Calculated properties

Formula; Case; Theory; Remark; Lower limit of log10 of the uptake rate on H-terminated Si(110) over that on SiO2 (400 °C); Lower limit of log10 of the uptake rate on H-terminated Si(110) over that on SiO2 (500 °C); Lower limit of log10 of the uptake rate on H-terminated Si(110) over that on SiO2 (600 °C); Upper limit of log10 of the uptake rate on H-terminated Si(110) over that on SiO2 (400 °C); Upper limit of log10 of the uptake rate on H-terminated Si(110) over that on SiO2 (500 °C); Upper limit of log10 of the uptake rate on H-terminated Si(110) over that on SiO2 (600 °C)
Si(110), with one H on each top Si atom versus amorphous SiO2 with 4.1 OH per nm²; initial uptake of (tert-butyl)phosphine with no inhibitor, 10 Pa precursor partial pressure; transition-state theory on ωB97M-V//r²SCAN+rVV10 (no better than guessing on published processes); "r2SCAN+rVV10 missed its lab check on sticking probabilities; first steps on ideal surfaces, not a film's selectivity; one patch of a glass that a learned potential made; the limits are for a further step that takes 1 s or no time; the slab has a lower form; this approach missed its lab check on selectivity; uptake on SiO2 may be too low"; 2.5; 1.4; 1.4; 6.3; 5.6; 5.1